{"compound": "H/Ge(100)-(2×1) with H-Ge-Ge-H dimers", "system": "etch step (*Ge)2(*GeH)Ge(OH) + HF(g) → (*Ge)(*GeH)GeF(OH) + *GeH (HF breaking the Ge-Ge back bond), simulation cell of 1.28 nm²", "method": "HSE06-D3(BJ)//r2SCAN+rVV10", "remark": "not checked against measurements", "adsorption energy before reaction (negative if bound) [eV]": -0.60, "reaction energy (from the separated reactants to the product) [eV]": 0.23}
{"compound": "OH-terminated SiO2(101) (α-cristobalite, single silanols, 4.9 OH nm⁻²)", "system": "etch step (*O)SnF3 + HF(g) → *OH + SnF4(g) (HF breaking the last Sn-O back bond; once the site has reacted with 2 HF; Sn in place of the reacting Si atom; the site also has a dative bond to *OH), simulation cell of 1.63 nm²", "method": "HSE06-D3(BJ)//r2SCAN+rVV10", "remark": "not checked against measurements", "adsorption energy before reaction (negative if bound) [eV]": -0.63, "reaction energy (from the separated reactants to the separated products) [eV]": 1.05, "reaction energy (from the separated reactants to the separated products, at the best site found) [eV]": 0.96, "reaction energy (from the separated reactants to the adsorbed products, before desorption) [eV]": -0.01, "desorption energy of the gaseous product [eV]": 1.06}
{"compound": "InF3(01-12)", "system": "ligand transfer F* + SiHCl(CH3)2 → H* + SiFCl(CH3)2, which hands H to a top In atom (originally bonded to 6 F), surface area of 1.17 nm² per cell", "method": "ωB97M-V//r2SCAN+rVV10", "remark": "not checked against measurements", "adsorption energy before reaction (negative if bound) [eV]": -0.39}
{"compound": "hydroxylated α-Al2O3(0001), with 15.3 bridging OH per nm²", "system": "reaction O-H* + SiMe4 → O-SiMe3* + CH4 (first ligand exchange), 1.37 nm² cell", "method": "r2SCAN+rVV10", "remark": "not checked against measurements", "adsorption energy before reaction (negative if bound) [eV]": -0.44, "reaction energy (from the separated reactants to the separated products) [eV]": 0.43, "reaction energy (from the separated reactants to the separated products, at the best site found) [eV]": -1.20, "reaction energy (from the separated reactants to the adsorbed products, before desorption) [eV]": 0.20, "desorption energy of the gaseous product [eV]": 0.24}
{"compound": "α-AlF3(01-12) at its fivefold site", "system": "ligand transfer F* + AlCl(CH3)2 → Cl* + AlF(CH3)2, which hands Cl to a top Al atom (originally bonded to 5 F; already with 2 Cl in place of as many F), 1.92 nm² cell", "method": "RPBE//r2SCAN+rVV10", "remark": "not checked against measurements", "adsorption energy before reaction (negative if bound) [eV]": -0.95}
{"compound": "fluorinated wurtzite ZnO (10-10) surface with an F coverage of 11.9 nm⁻²", "system": "ligand transfer F* + SiF2Cl2 → Cl* + SiF3Cl, which hands Cl to a top Zn atom (originally bonded to 4 F and 1 O), surface area of 1.34 nm² per cell", "method": "r2SCAN+rVV10", "remark": "not checked against measurements; the surface is metastable, as it has a lower form", "adsorption energy before reaction (negative if bound) [eV]": -0.49, "reaction energy (from the separated reactants to the separated products) [eV]": -1.10, "reaction energy (from the separated reactants to the adsorbed products, before desorption) [eV]": -1.55, "desorption energy of the gaseous product [eV]": 0.45}
{"compound": "clean (111) surface of Ir", "system": "reaction Ru(EtCp)2 → C14H17Ru* + H* (dissociative adsorption), A = 1.02 nm² per surface cell", "method": "RPBE//r2SCAN+rVV10", "remark": "not checked against measurements", "adsorption energy before reaction (negative if bound) [eV]": 0.67}
{"compound": "clean AlN(000-1)-(2×2) surface with Al adatoms", "system": "reaction B(C2H5)3(g) → B(C2H5)2* + C2H5* (dissociative adsorption; B(C2H5)2 goes to the N rest atom and C2H5 to the Al adatom) at an adatom and the nearest rest atom (bare Al and bare N), A = 1.00 nm² per surface cell", "method": "r2SCAN+rVV10", "remark": "not checked against measurements", "adsorption energy before reaction (negative if bound) [eV]": -1.66, "reaction energy (from the separated reactants to the product) [eV]": -3.13}
{"compound": "fluorinated In2O3(111) surface of the bixbyite phase at a F coverage of 3.4 nm⁻²", "system": "ligand transfer F* + Hacac → acac* + HF, which hands acac to a top In atom (originally bonded to 3 O and 3 F), surface area of 1.78 nm² per cell", "method": "RPBE//r2SCAN+rVV10", "remark": "not checked against measurements; the reagent may bind far more strongly at the surface's O", "adsorption energy before reaction (negative if bound) [eV]": 0.29}
{"compound": "clean rutile SnO2(110) surface", "system": "ligand transfer O* + SiF4 → O-SiF3* + F*, which hands F to a top Sn atom (originally bonded to 5 O), surface area of 1.29 nm² per cell", "method": "r2SCAN+rVV10", "remark": "not checked against measurements; sensitive to the slab's thickness", "adsorption energy before reaction (negative if bound) [eV]": -0.98, "reaction energy (from the separated reactants to the product) [eV]": -1.87, "reaction energy (from the separated reactants to the product, at the best site found) [eV]": -1.93}
{"compound": "C(100)-(2×1):F diamond, singly F-terminated dimer atoms", "system": "etch step H(g) → H (on its neighbour C), with the surface's C-C parted (the first reaction of H• near the C-C back bond of (*C)2(*CF)CF), surface area of 1.01 nm² per cell", "method": "HSE06-D3(BJ)//r2SCAN+rVV10", "remark": "not checked against measurements", "adsorption energy before reaction (negative if bound) [eV]": -0.02, "reaction energy (from the separated reactants to the product) [eV]": 0.75}
{"compound": "GaF3(01-12) at its fivefold site", "system": "ligand transfer F* + Al(C2H5)3 → C2H5* + AlF(C2H5)2, which hands C2H5 to a top Ga atom (originally bonded to 5 F), 2.01 nm² cell", "method": "r2SCAN+rVV10", "remark": "not checked against measurements", "adsorption energy before reaction (negative if bound) [eV]": -2.83, "reaction energy (from the separated reactants to the separated products) [eV]": -0.63, "reaction energy (from the separated reactants to the adsorbed products, before desorption) [eV]": -2.92, "desorption energy of the gaseous product [eV]": 2.29, "reaction energy (from the separated reactants to the separated products, in the surface's lowest form found) [eV]": -0.85}
{"compound": "adsorbate-free anatase TiO2(001)", "system": "etch step CHF3(g) → CF2 (near the surface, with no covalent bond to it) + F (on 1 Ti) + H (on 1 O), with the surface's Ti-O parted (CHF3 breaking its C-F bond), surface area of 1.28 nm² per cell", "method": "r2SCAN+rVV10", "remark": "not checked against measurements; the surface is metastable, as it has a lower form", "adsorption energy before reaction (negative if bound) [eV]": -0.59, "reaction energy (from the separated reactants to the product) [eV]": -0.10}
{"compound": "β-Si3N4(0001) with 6.0 NH2 and 6.0 NH per nm²", "system": "reaction N-H* + SiH3(NsBu2) → N-SiH3* + HNsBu2 (first ligand exchange; NsBu2 = di-sec-butylamido), 1.50 nm² cell", "method": "rev-vdW-DF2//r2SCAN+rVV10", "remark": "not checked against measurements", "adsorption energy before reaction (negative if bound) [eV]": -0.53, "reaction energy (from the separated reactants to the separated products) [eV]": -0.40, "reaction energy (from the separated reactants to the adsorbed products, before desorption) [eV]": -0.56, "desorption energy of the gaseous product [eV]": 0.16}
{"compound": "clean (111) surface of Pt", "system": "reaction CoCp(CO)2 → Co(C5H5)(CO)* + CO* (dissociative adsorption), A = 1.07 nm² per surface cell", "method": "r2SCAN+rVV10", "remark": "not checked against measurements; its electronic state is in doubt", "adsorption energy before reaction (negative if bound) [eV]": -3.16}
{"compound": "pristine monoclinic ZrO2(001)", "system": "etch step CCl4(g) → CCl3 (near the surface, with no covalent bond to it) + Cl (on 2 Zr), where the CCl3 is held as a cation (CCl4 breaking its C-Cl bond), surface area of 1.07 nm² per cell", "method": "rev-vdW-DF2//r2SCAN+rVV10", "remark": "not checked against measurements; the surface is metastable, as it has a lower form", "adsorption energy before reaction (negative if bound) [eV]": -0.48, "reaction energy (from the separated reactants to the product) [eV]": 0.06}
{"compound": "Si(110) with a single hydrogen atom chemisorbed on each first-layer silicon atom", "system": "etch step (*Si)SiF3 + HCl(g) → *SiH + SiClF3(g) (HCl breaking the last Si-Si back bond; once the site has reacted with 2 HF), simulation cell of 1.25 nm²", "method": "HSE06-D3(BJ)//r2SCAN+rVV10 with a ωB97M-V cluster correction", "remark": "not checked against measurements", "adsorption energy before reaction (negative if bound) [eV]": -0.18}
{"compound": "CaF2(111)", "system": "ligand transfer F* + HCl → Cl* + HF, which hands Cl to a top Ca atom (originally bonded to 7 F), 1.52 nm² cell", "method": "r2SCAN+rVV10", "remark": "not checked against measurements", "adsorption energy before reaction (negative if bound) [eV]": -0.45, "reaction energy (from the separated reactants to the separated products) [eV]": -0.19, "reaction energy (from the separated reactants to the adsorbed products, before desorption) [eV]": -0.65, "desorption energy of the gaseous product [eV]": 0.46}
{"compound": "hydroxylated β-Ga2O3(010), with 5.8 terminal OH and 5.8 bridging OH per nm²", "system": "reaction O-Sn(iPr)(NMe2)2* + H2O → O-Sn(iPr)(NMe2)(OH)* + HNMe2 (co-reactant's ligand exchange; following O-H* + Sn(iPr)(NMe2)3 → O-Sn(iPr)(NMe2)2* + HNMe2; the grafted Sn is bonded to one O and two OH of the surface), 1.37 nm² cell", "method": "ωB97M-V//r2SCAN+rVV10", "remark": "not checked against measurements; the reference surface relaxed to a lower form", "adsorption energy before reaction (negative if bound) [eV]": -1.01, "reaction energy (from the separated reactants to the separated products, at the best site found) [eV]": -1.09, "reaction energy (from the separated reactants to the adsorbed products, before desorption) [eV]": -0.32}
{"compound": "bare hex-La2O3(0001)", "system": "etch step CH3F(g) → CH3 (on 1 O) + F (on 3 La), with the surface's La-O formed (CH3F breaking its C-F bond), simulation cell of 1.20 nm²", "method": "r2SCAN+rVV10", "remark": "not checked against measurements", "adsorption energy before reaction (negative if bound) [eV]": -0.43, "reaction energy (from the separated reactants to the product) [eV]": -1.61}
{"compound": "clean GaAs(110) surface", "system": "etch step COF2(g) → COF (on 1 As) + F (on 1 Ga) (COF2 breaking its C-F bond), simulation cell of 1.35 nm²", "method": "RPBE//r2SCAN+rVV10", "remark": "not checked against measurements", "adsorption energy before reaction (negative if bound) [eV]": 0.14, "reaction energy (from the separated reactants to the product) [eV]": -0.33}
{"compound": "clean InN (10-10) facet", "system": "reaction AlCl3(g) → AlCl2* + Cl* (dissociative adsorption; AlCl2 goes to the N atom and Cl to the In atom) at two top atoms that face each other across a trough (bare In and bare N), A = 1.61 nm² per surface cell", "method": "RPBE//r2SCAN+rVV10", "remark": "not checked against measurements", "adsorption energy before reaction (negative if bound) [eV]": -2.39, "reaction energy (from the separated reactants to the product) [eV]": -2.55}
{"compound": "a-HfF4", "system": "ligand transfer F* + AlH(CH3)2 → H* + AlF(CH3)2, which hands H to a top Hf atom (originally bonded to 6 F), surface area of 1.39 nm² per cell", "method": "RPBE//r2SCAN+rVV10", "remark": "not checked against measurements; one site of one small amorphous model", "adsorption energy before reaction (negative if bound) [eV]": -1.10, "reaction energy (from the separated reactants to the separated products) [eV]": 0.36, "reaction energy (from the separated reactants to the adsorbed products, before desorption) [eV]": -0.39, "desorption energy of the gaseous product [eV]": 0.76}
{"compound": "hydroxylated monoclinic HfO2(-111) with 2.3 terminal OH, 2.3 bridging OH and 2.3 H2O per nm²", "system": "reaction O-H* + Ti(OiPr)4 → O-Ti(OiPr)3* + iPrOH (first ligand exchange), A = 1.31 nm² per surface cell", "method": "rev-vdW-DF2//r2SCAN+rVV10", "remark": "not checked against measurements", "adsorption energy before reaction (negative if bound) [eV]": -1.72, "reaction energy (from the separated reactants to the separated products) [eV]": -1.40, "reaction energy (from the separated reactants to the separated products, at the best site found) [eV]": -1.80, "reaction energy (from the separated reactants to the adsorbed products, before desorption) [eV]": -1.33}